Computed values

Formula; Case; Functional; Remark; Quadrupole coupling C_Q of ²H [MHz]; Field-gradient asymmetry η
amorphous InGaZnO4; "H atom (neighbours Zn at 1.57 Å (which has 3 O), In at 2.25 Å (6 O); nearest O at 2.48 and 2.67 Å) at an O vacancy with one H 2.3 Å away (charge +1; as H on metal; the missing O was bonded to 1 In, 1 Ga and 2 Zn; the metals nearest to the vacant site are Ga at 2.0 Å, Zn at 2.2 Å, Zn at 2.4 Å, In at 3.0 Å and Ga at 3.1 Å)"; DFT-r2SCAN; "such values missed their lab check, which had only other elements; a learned potential made the glass"; 0.071; 0.10
amorphous indium gallium oxide with an atomic In:Ga ratio of 1:2; "H atom (neighbours Ga at 1.53 Å (which has 3 O); nearest O at 2.24 and 2.69 Å) at an O vacancy holding one H (charge -1; as H on metal; the missing O was bonded to 3 Ga; nearest metals Ga at 1.6 Å, In at 2.2 Å, Ga at 2.3 Å, Ga at 2.9 Å and Ga at 3.4 Å)"; HSE06 on r2SCAN geometries; "such values missed their lab check, which had only other elements; a learned potential made the glass; metals trap two of the electrons, and in HSE06 such forms are almost never as stable as charge +1"; 0.083; 0.06
amorphous indium gallium zinc oxide with an atomic ratio of In:Ga:Zn = 3:1:1; "H atom (neighbours Ga at 1.62 Å (which has 3 O), In at 2.02 Å (4 O); nearest O at 2.67 and 2.78 Å) at an O vacancy holding two H (charge +2; as one H on metal and a hydroxyl; the missing O was bonded to 2 In and 1 Ga; nearest metals Ga at 1.7 Å, In at 2.3 Å, In at 2.9 Å, In at 3.3 Å and Zn at 3.4 Å)"; HSE06 on r2SCAN geometries; "such values missed their lab check, which had only other elements; a learned potential made the glass; includes a lasting rearrangement of the glass"; 0.070; 0.30
amorphous indium gallium zinc oxide with an atomic ratio of In:Ga:Zn = 1:1:2; "H atom (neighbours Ga at 1.66 Å (which has 4 O), In at 1.87 Å (5 O); nearest O at 2.34 and 2.43 Å) at interstitial H (charge -1; as H on metal; nearest metals Ga at 1.7 Å, In at 1.9 Å, Zn at 2.8 Å, Zn at 2.9 Å and Zn at 3.2 Å)"; LAK on r2SCAN geometries; "such values missed their lab check, which had only other elements; a learned potential made the glass; usually not the lowest form at this charge"; 0.094; 0.05
amorphous indium gallium zinc oxide with an atomic ratio of In:Ga:Zn = 2:1:3; "H atom (neighbours In at 1.97 Å (which has 5 O), In at 1.97 Å (5 O); nearest O at 2.57 and 2.58 Å) at an O vacancy holding one H (charge -1; as H on metal; the missing O was bonded to 3 In and 1 Zn; nearest metals In at 2.0 Å, In at 2.1 Å, Zn at 2.4 Å, Zn at 3.2 Å and Zn at 3.2 Å)"; HSE06 on r2SCAN geometries; "such values missed their lab check, which had only other elements; a learned potential made the glass; it may ionize in a larger cell; metals trap two of the electrons, and in HSE06 such forms are almost never as stable as charge +1; includes a lasting rearrangement of the glass"; 0.056; 0.14
amorphous gallium zinc oxide with an atomic Ga:Zn ratio of 1:5; "H atom (of a hydroxyl; nearest O at 0.970 and 2.14 Å; its O has Zn at 1.98 Å (which has 4 O), Ga at 2.04 Å (5 O)) at interstitial H (charge -1; as a hydroxyl; nearest metals Zn at 2.4 Å, Zn at 2.4 Å, Zn at 2.5 Å, Ga at 2.6 Å and Zn at 2.8 Å)"; HSE06 on r2SCAN geometries; "such values missed their lab check, which had only other elements; a learned potential made the glass; metals trap two of the electrons, and in HSE06 such forms are almost never as stable as charge +1"; 0.284; 0.04
amorphous indium gallium zinc oxide with an atomic ratio of In:Ga:Zn = 3:2:1; "H atom (neighbours Ga at 1.78 Å (which has 4 O), In at 1.85 Å (5 O); nearest O at 2.32 and 2.47 Å) at an O vacancy holding two H (charge 0; as two H on metals; the missing O was bonded to 2 In, 1 Ga and 1 Zn; nearest metals Zn at 1.7 Å, Ga at 2.0 Å, In at 2.8 Å, In at 2.8 Å and In at 3.2 Å)"; DFT-r2SCAN; "such values missed their lab check, which had only other elements; a learned potential made the glass; includes a lasting rearrangement of the glass"; 0.070; 0.11
amorphous In-Ga oxide (In:Ga = 2:1); "H atom (neighbours In at 1.77 Å (which has 5 O); nearest O at 2.49 and 2.65 Å) at interstitial H (charge -1; as H on metal; nearest metals In at 1.8 Å, Ga at 2.5 Å, Ga at 2.8 Å, Ga at 2.9 Å and Ga at 3.0 Å)"; HSE06 on r2SCAN geometries; "such values missed their lab check, which had only other elements; a learned potential made the glass; usually not the lowest form at this charge; includes a lasting rearrangement of the glass"; 0.056; 0.11
amorphous indium gallium zinc oxide with an atomic ratio of In:Ga:Zn = 5:1:6; "H atom (of a hydroxyl; nearest O at 0.971 and 2.13 Å; its O has Zn at 2.06 Å (which has 4 O), Zn at 2.31 Å (5 O), In at 2.42 Å (6 O)) at an O vacancy holding two H (charge +2; as one H on metal and a hydroxyl; the missing O was bonded to 4 Zn; nearest metals Zn at 1.9 Å, Zn at 1.9 Å, Zn at 2.0 Å, Zn at 2.0 Å and Ga at 3.6 Å)"; HSE06 on r2SCAN geometries; "such values missed their lab check, which had only other elements; a learned potential made the glass"; 0.285; 0.02
amorphous Ga-Zn oxide (Ga:Zn = 1:1); "H atom (neighbours Zn at 1.69 Å (which has 4 O), Zn at 1.71 Å (3 O); nearest O at 2.50 and 2.57 Å) at interstitial H (charge -1; as H on metal; nearest metals Zn at 1.7 Å, Zn at 1.7 Å, Zn at 2.8 Å, Zn at 3.1 Å and Ga at 3.2 Å)"; LAK on r2SCAN geometries; "such values missed their lab check, which had only other elements; a learned potential made the glass; usually not the lowest form at this charge"; 0.043; 0.83
amorphous indium gallium zinc oxide with an atomic ratio of In:Ga:Zn = 1:3:6; "H atom (of a hydroxyl; nearest O at 0.967 and 2.14 Å; its O has Zn at 2.01 Å (which has 5 O), Ga at 2.06 Å (6 O)) at interstitial H (charge -1; as a hydroxyl; nearest metals Zn at 2.5 Å, Ga at 2.5 Å, Zn at 2.5 Å, Ga at 2.7 Å and Zn at 3.0 Å)"; HSE06 on r2SCAN geometries; "such values missed their lab check, which had only other elements; a learned potential made the glass; metals trap two of the electrons, and in HSE06 such forms are almost never as stable as charge +1; includes a lasting rearrangement of the glass"; 0.298; 0.06
amorphous Ga-Zn oxide (Ga:Zn = 2:1); "H atom (neighbours Ga at 1.72 Å (which has 4 O), Zn at 1.73 Å (3 O); nearest O at 2.58 and 2.60 Å; H at 2.18 Å) at an O vacancy holding two H (charge 0; as two H on metals; the missing O was bonded to 2 Ga and 1 Zn; nearest metals Ga at 1.7 Å, Zn at 1.8 Å, Ga at 2.1 Å, Ga at 3.0 Å and Ga at 3.3 Å)"; LAK on r2SCAN geometries; "such values missed their lab check, which had only other elements; a learned potential made the glass"; 0.055; 0.36
amorphous indium gallium oxide with an atomic In:Ga ratio of 1:1; "H atom (of a hydroxyl; nearest O at 0.976 and 2.14 Å; its O has In at 2.18 Å (which has 4 O), In at 2.24 Å (6 O), Ga at 2.24 Å (5 O)) at interstitial H (charge -1; as a hydroxyl; nearest metals In at 2.4 Å, Ga at 2.6 Å, In at 2.8 Å, Ga at 3.1 Å and Ga at 3.3 Å)"; LAK on r2SCAN geometries; "such values missed their lab check, which had only other elements; a learned potential made the glass; metals trap two of the electrons, and in HSE06 such forms are almost never as stable as charge +1"; 0.271; 0.05
amorphous gallium zinc oxide with an atomic Ga:Zn ratio of 5:1; "H atom (of a hydroxyl; nearest O at 1.001 and 1.61 Å; its O has Ga at 1.89 Å (which has 5 O), Ga at 1.89 Å (4 O)) at interstitial H (charge -1; as a hydroxyl; nearest metals Ga at 2.4 Å, Ga at 2.5 Å, Ga at 2.5 Å, Ga at 2.6 Å and Zn at 2.6 Å)"; HSE06 on r2SCAN geometries; "such values missed their lab check, which had only other elements; a learned potential made the glass; metals trap two of the electrons; includes a lasting rearrangement of the glass"; 0.185; 0.17
amorphous indium gallium zinc oxide with an atomic ratio of In:Ga:Zn = 5:1:3; "H atom (of a hydroxyl; nearest O at 0.965 and 2.15 Å; its O has In at 2.20 Å (which has 5 O), In at 2.21 Å (6 O), Zn at 2.38 Å (5 O)) at interstitial H (charge -1; as a hydroxyl; nearest metals Zn at 2.6 Å, Zn at 2.6 Å, In at 2.6 Å, In at 2.6 Å and Ga at 2.7 Å)"; LAK on r2SCAN geometries; "such values missed their lab check, which had only other elements; a learned potential made the glass; metals trap two of the electrons, and in HSE06 such forms are almost never as stable as charge +1; includes a lasting rearrangement of the glass"; 0.300; 0.03
amorphous In-Ga oxide (In:Ga = 3:1); "H atom (neighbours In at 1.87 Å (which has 6 O), In at 2.14 Å (5 O); nearest O at 2.44 and 2.59 Å; H at 2.20 Å) at an O vacancy holding two H (charge 0; as two H on metals; the missing O was bonded to 3 In and 1 Ga; nearest metals In at 2.1 Å, Ga at 2.2 Å, In at 2.3 Å, In at 2.4 Å and In at 3.3 Å)"; HSE06 on r2SCAN geometries; "such values missed their lab check, which had only other elements; a learned potential made the glass"; 0.033; 0.64
amorphous indium zinc oxide with an atomic In:Zn ratio of 1:5; "H atom (of a hydroxyl; nearest O at 0.982 and 2.87 Å; its O has Zn at 1.98 Å (which has 4 O), Zn at 2.01 Å (4 O), Zn at 2.07 Å (4 O); H at 1.53 Å) at two interstitial H from a split H2 (charge 0; as one H on metal and a hydroxyl; the metals nearest to either H are Zn at 1.7 Å, Zn at 1.7 Å, Zn at 2.3 Å, Zn at 2.4 Å and Zn at 2.6 Å)"; LAK on r2SCAN geometries; "such values missed their lab check, which had only other elements; a learned potential made the glass"; 0.247; 0.06
amorphous In-Zn oxide (In:Zn = 1:1); "H atom (neighbours Zn at 1.60 Å (which has 3 O), In at 2.02 Å (5 O); nearest O at 2.38 and 2.69 Å) at interstitial H (charge -1; as H on metal; nearest metals Zn at 1.6 Å, In at 2.0 Å, Zn at 2.4 Å, Zn at 2.7 Å and Zn at 3.1 Å)"; DFT-r2SCAN; "such values missed their lab check, which had only other elements; a learned potential made the glass; usually not the lowest form at this charge; includes a lasting rearrangement of the glass"; 0.058; 0.26
amorphous indium zinc oxide with an atomic In:Zn ratio of 5:1; "H atom (of a hydroxyl; nearest O at 1.016 and 1.62 Å; its O has Zn at 2.09 Å (which has 4 O), In at 2.19 Å (5 O), In at 2.28 Å (5 O)) at interstitial H (charge -1; as a hydroxyl; nearest metals Zn at 2.5 Å, In at 2.7 Å, In at 2.9 Å, In at 2.9 Å and In at 3.1 Å)"; LAK on r2SCAN geometries; "such values missed their lab check, which had only other elements; a learned potential made the glass; it may ionize in a larger cell; metals trap two of the electrons, and in HSE06 such forms are almost never as stable as charge +1; includes a lasting rearrangement of the glass"; 0.163; 0.03
amorphous indium zinc oxide with an atomic In:Zn ratio of 2:1; "H atom (of a hydroxyl; nearest O at 0.983 and 1.78 Å; its O has In at 2.27 Å (which has 6 O), In at 2.31 Å (4 O), In at 2.32 Å (6 O)) at interstitial H (charge -1; as a hydroxyl; nearest metals Zn at 2.4 Å, In at 2.6 Å, In at 2.7 Å, Zn at 2.8 Å and In at 2.9 Å)"; HSE06 on r2SCAN geometries; "such values missed their lab check, which had only other elements; a learned potential made the glass; it may ionize in a larger cell; metals trap two of the electrons, and in HSE06 such forms are almost never as stable as charge +1; includes a lasting rearrangement of the glass"; 0.239; 0.06
amorphous indium gallium zinc oxide with an atomic ratio of In:Ga:Zn = 2:3:1; "H atom (of a hydroxyl; nearest O at 1.043 and 1.41 Å; its O has Ga at 1.83 Å (which has 4 O), In at 2.15 Å (6 O)) at interstitial H (charge -1; as a hydroxyl; nearest metals Ga at 2.4 Å, Ga at 2.5 Å, In at 2.6 Å, Ga at 2.8 Å and In at 3.2 Å)"; DFT-r2SCAN; "such values missed their lab check, which had only other elements; a learned potential made the glass; the structure isn't a minimum in HSE06; metals trap two of the electrons, and in HSE06 such forms are almost never as stable as charge +1"; 0.115; 0.25
amorphous indium gallium zinc oxide with an atomic ratio of In:Ga:Zn = 1:2:1; "H atom (of a hydroxyl; nearest O at 1.016 and 1.58 Å; its O has Ga at 1.87 Å (which has 4 O), Ga at 1.89 Å (5 O)) at interstitial H (charge +1; as a hydroxyl; nearest metals Ga at 2.3 Å, Ga at 2.6 Å, In at 2.7 Å, Ga at 2.8 Å and In at 3.0 Å)"; DFT-r2SCAN; "such values missed their lab check, which had only other elements; a learned potential made the glass"; 0.159; 0.11
amorphous In-Ga-Zn oxide (In:Ga:Zn = 2:1:2); "H atom (of a hydroxyl; nearest O at 0.987 and 1.78 Å; its O has Zn at 1.94 Å (which has 4 O), In at 2.06 Å (5 O)) at interstitial H (charge +1; as a hydroxyl; nearest metals Zn at 2.5 Å, In at 2.7 Å, Zn at 2.7 Å, In at 2.8 Å and In at 3.5 Å)"; LAK on r2SCAN geometries; "such values missed their lab check, which had only other elements; a learned potential made the glass; includes a lasting rearrangement of the glass"; 0.224; 0.09
amorphous indium gallium zinc oxide with an atomic ratio of In:Ga:Zn = 1:4:1; "H atom (of a hydroxyl; nearest O at 0.995 and 1.69 Å; its O has Ga at 1.87 Å (which has 4 O), Ga at 2.15 Å (5 O), In at 2.34 Å (6 O)) at interstitial H (charge +1; as a hydroxyl; nearest metals Ga at 2.2 Å, Zn at 2.4 Å, Ga at 2.7 Å, In at 2.8 Å and In at 2.9 Å)"; LAK on r2SCAN geometries; "such values missed their lab check, which had only other elements; a learned potential made the glass"; 0.204; 0.06
a-Ga2O3; "H atom (neighbours Ga at 1.67 Å (which has 4 O), Ga at 1.72 Å (4 O); nearest O at 2.45 and 2.56 Å) at an O vacancy holding one H (charge +1; as H on metal; the missing O was bonded to 3 Ga; nearest metals Ga at 1.7 Å, Ga at 2.1 Å, Ga at 2.3 Å, Ga at 3.3 Å and Ga at 3.3 Å)"; LAK on r2SCAN geometries; "such values missed their lab check, which had only other elements; a learned potential made the glass"; 0.087; 0.22
amorphous indium gallium oxide with an atomic In:Ga ratio of 1:5; "H atom (neighbours Ga at 1.67 Å (which has 4 O), Ga at 1.90 Å (4 O); nearest O at 2.28 and 2.36 Å) at an O vacancy holding two H (charge 0; as two H on metals; the missing O was bonded to 3 Ga; nearest metals Ga at 2.0 Å, Ga at 2.1 Å, Ga at 2.5 Å, Ga at 3.4 Å and In at 3.5 Å)"; LAK on r2SCAN geometries; "such values missed their lab check, which had only other elements; a learned potential made the glass"; 0.049; 0.62